First-principles data

At the HSE06 on r2SCAN geometries level, an O atom (bonded to 2 In, 1 Ga and 1 Zn at 1.86 to 2.23 Å) in low-density amorphous InGaZnO4 (5.53 g/cm³) (quenched, defect-free, sample ID 6) (remark: such values missed their lab check; a learned potential made the glass) shows a ¹⁷O quadrupolar coupling constant C_Q of -2.08 MHz.